* Mo adatom on Zr(0001): DFT (PBEsol) (remark: functionals disagree on its spin) distance to the nearest Zr atom (at the easiest hop's saddle) 2.39 Å, height above the clean surface's outermost atom (at the easiest hop's saddle) 1.57 Å, magnitude of its Hirshfeld spin moment (at the easiest hop's saddle) 0.00 μB
* single Ru adatom on Cu(111) with 0.25 ML Zr substituted into the top layer: r2SCAN+rVV10 (remark: the adatom is metastable, as it's lower once it enters or rearranges the surface; the added element's arrangement is assumed) distance to the nearest Zr atom (at its lowest site) 2.24 Å, height above the clean surface's outermost atom (at its lowest site) 1.34 Å, Bader charge (at its lowest site) -0.78 e, magnitude of its Hirshfeld spin moment (at its lowest site) 0.00 μB